First-principles data

Task: estimate the G0W0 with the Bethe-Salpeter equation (from r²SCAN) result for GeNbCl₅F₃ [P1̄].
Answer: calculated optical gap E_opt from G_0W_0 plus the Bethe-Salpeter equation 1.05 eV, energy of the lowest-lying direct excitonic state at the G₀W₀+BSE level 1.05 eV and binding energy E_b of the lowest singlet exciton (G₀W₀ bands) 2.59 eV